polar orthorhombic (Pca21) ZrO2 with La on 6.25% of the cation sites and compensating vacancies on 1.56% of the O sites, (111)-oriented film at 0% epitaxial strain, biaxial, one Zr30La2O63 special quasirandom structure, uniform switching in which polar layers become spacers and vice versa by r2SCAN (remark: not checked against measurements) -> switching barrier Eb 34.2 meV per formula unit, energy difference between the reversed and initial states at fixed dopant positions 24.9 meV per formula unit, Ps along c (ΔP/2) 42.7 μC/cm2
SiO2(101) (α-cristobalite, 4.9 single silanols/nm²), reaction Ga-O-H* + ZrCl4 → Ga-O-ZrCl3* + HCl (next cycle's ligand exchange; following O-H* + GaMe3 → O-GaMe2* + CH4 and then O-GaMe2* + H2O → O-GaMe(OH)* + CH4 and then O-GaMe(OH)* + H2O → O-Ga(OH)2* + CH4; the grafted Ga is bonded to one O and one OH of the surface), 1.63 nm² surface cell by r²SCAN+rVV10 (remark: the starting surface has a lower form) -> theoretical thin-slab band gap including surface states before the reaction 6.05 eV, theoretical band gap of the thin slab at the transition state (surface states included) 4.69 eV, theoretical electronic gap of the thin slab model with its surface states following the reaction and release of any volatile product 4.95 eV
GaAs(100)-(2×2), ending in As dimers with one H each, recoil ejection of H from the surface, kick along the outward normal to the H atom, which has 1 H-As bond to the surface and is outermost, 1.28 nm² cell at 0 K by RPBE on r²SCAN geometries (remark: not checked against measurements) -> neutral H removal energy at frozen geometry 2.91 eV
pristine Pt(111), ordered monolayer of the phosphonic acid C11H26NO3P (R-PO(OH)2 → RPO3H* + ½ H2, R = 11-aminoundecyl), packing density 3.75 molecules/nm², 1 per supercell by rev-vdW-DF2 -> total number of gauche linkages in the tails 0 per cell, mean number of adsorbate–substrate bonds 2 per molecule, average adsorbate–substrate bond length d(O–Pt) 2.17 Å
amorphous In-Zn oxide (In:Zn = 2:1), In atom (bonded to 5 O; to 6 O without the defect; 2.57 Å from the defect) at an O vacancy holding two H (charge +2; as one H on metal and a hydroxyl; the missing O was bonded to 3 In and 1 Zn; nearest metals In at 2.1 Å, In at 2.1 Å, In at 2.6 Å, Zn at 2.9 Å and In at 3.2 Å) by r2SCAN (remark: not checked against measurements; a learned potential made the glass; without the cell's charged background, about 0.2 eV higher per unit of positive charge; with the core hole its sign may differ) -> initial-state indium 1s core-electron binding energy minus its mean value in the film without defects 0.24 eV, initial-state In 1s core-level binding energy shift relative to the same atom in the defect-free structure 0.41 eV
the reaction Rh(hfac)* → Rh* + hfac* on Rh(100), hfac: hexafluoroacetylacetonate by harmonic transition-state theory on optB88-vdW//rev-vdW-DF2 (remark: the same calculation in rev-vdW-DF2 missed its lab check on barriers; a bond is so stretched that an adsorbate may be little more than its pieces) -> log10(kf/s⁻¹) at 200 °C 8.9, log10(kf/s⁻¹) at 300 °C 9.5, log10(kf/s⁻¹) at 400 °C 9.9
InGaZnO4 glass, reaction Zn-O + NH3 → Zn-NH2 + H-O of one molecule with one Zn-O bond, at the bond site of the lowest-energy saddle point identified by r²SCAN on r²SCAN+rVV10 geometries (remark: barely checked against measurements; a learned potential made the glass; probably about 0.2 eV too low, to judge by coupled cluster on molecules; the search is unsure in glasses with a metal; the molecule may have easier ways to react; the attacked bond doesn't fully break; a higher saddle may lie on the way; includes the molecule's move from another atom, where it may react more easily) -> activation energy Ea from the lowest-energy pre-reaction state at the bond 0.65 eV
TiSi2 (P6222), C40 structure, in shear on (11-21) along [-12-1-3], other stresses relaxed by r2SCAN (remark: not checked against measurements) -> engineering shear strain γm corresponding to the stress maximum 24.5 %
α-Al2O3 (R-3c), Ga on Al's site next to interstitial O, in its lowest form at each charge by HSE06 (remark: the supercell may bias an open shell's anisotropy; not checked against measurements) -> defect level E(+1/0) − Ev, hydrostatic strain with ΔV/V₀ = -1.5% 1.301 eV, defect level E(+1/0) − Ev, hydrostatic strain with ΔV/V₀ = +1.5% 1.393 eV, (+1/0) charge transition level above the VBM at -2% biaxial strain in the (001) plane 1.204 eV, (+1/0) charge transition level above the VBM at +2% biaxial strain in the (001) plane 1.222 eV, thermodynamic transition level (+1/0) relative to the valence band maximum, uniaxial stress along [100] giving -1% strain, energetically preferred orientation 1.319 eV, thermodynamic transition level (+1/0) relative to the valence band maximum, uniaxial stress along [100] giving +1% strain, energetically preferred orientation 1.337 eV
GaN (gallium mononitride), iridium atom occupying a gallium lattice site, charge -1, spin 3/2, about C3v symmetry, nucleus: Ir with 4 N at 2.11 to 2.14 Å, part of the defect and with the most spin by PBEsol on HSE06 geometries (remark: transition-metal guests' couplings missed their lab check; much of the isotropic part may be the PAW potential's error; the PAW potential made test molecules' isotropic parts too large; the orbital term is left out, and may be large; the isotropic part lacks core polarization) -> Fermi contact hyperfine coupling of ¹⁹³Ir -30.5 MHz
AlN (aluminium nitride), complex formed by a hafnium atom occupying an aluminum lattice site and a boron atom occupying an aluminum lattice site, charge 0, spin 1/2, about C1 symmetry, nucleus: Al with 4 N at 1.89 to 1.90 Å, 5.33 Å from the atom with the most spin by DD-PBE0 on HSE06 geometries (remark: the isotropic part lacks core polarization) -> ²⁷Al isotropic hyperfine coupling constant 38.7 MHz, ²⁷Al anisotropic hyperfine constant b (A∥ = a + 2b) 1.72 MHz
gas-phase abstraction from CrO2Cl2 by SiH3 to form CrO2Cl and SiH3Cl by ωB97M-V//ωB97X-D3(BJ) (remark: this method missed its lab check on transition metals' reaction enthalpies) -> enthalpy change of the reaction at 298 K -200.3 kJ/mol, ΔG of reaction at 100 °C and 1 bar -208.9 kJ/mol, ΔG of reaction at 200 °C and 1 bar -210.7 kJ/mol, ΔG of reaction at 300 °C and 1 bar -212.2 kJ/mol, ΔG of reaction at 400 °C and 1 bar -213.7 kJ/mol
(2×1)-reconstructed Si(001) slab with the remaining surface sites capped by H atoms, reaction I* + H* → HI(g) (recombinative desorption) at neighbouring atoms of two dimers in one row (Si-I and Ge-H), 2.36 nm² surface cell by HSE06-D3(BJ)//r²SCAN+rVV10 (remark: not checked against measurements) -> ΔE_rxn (to separated products) 3.10 eV
interstitial Ag in amorphous HfSiO4, defect charge +1, EF at mid-gap, mean over cells (lowest-energy site in each) by r2SCAN (remark: not checked against measurements; a learned potential made the glass) -> solution energy relative to bulk Ag 0.65 eV, solution energy relative to an isolated Ag atom -2.22 eV
breaking of the Si-N bond by F⁻(aq) in silicon nitride modeled as the cluster SiF3-NHSi(NH2)3, extra explicit waters: 3, etchant: 1 M, mechanism: associative by LC-ωPBE-D3(BJ)/SMD//B3LYP-D4 (remark: this method missed its lab check; ωB97M-V's Si-N barriers are far below those from measured etch rates) -> maximum Gibbs energy rise from the reactants or any minimum to a later transition state at 25 °C 46.6 kJ/mol, log10 of the Eyring rate constant per bond (s⁻¹) at 25 °C and 1 M etchant 4.6
amorphous In-Ga-Zn oxide (In:Ga:Zn = 1:4:1), O atom (neighbours Ga at 1.82 Å (which has 4 O), Ga at 1.85 Å (4 O), Zn at 2.22 Å (5 O)), defect-free, quenched sample 5, 1 eV broadening, energy scale calibrated to ZnO's measured peak by r²SCAN with a full core hole (remark: such values missed their lab check; a learned potential made the glass) -> photon energy at which the O K-edge absorption cross section first reaches 0.25 Mb 532.46 eV, O K-edge XAS intensity-weighted average energy (IWAE, 528–548 eV) 538.18 eV, photon energy of the 1st of 3 absorption maxima at the oxygen K edge 534.0 eV, hν at the 2nd of 3 O K-edge absorption maxima 535.7 eV, O K-edge photoabsorption peak location (no. 3 of 3) 539.8 eV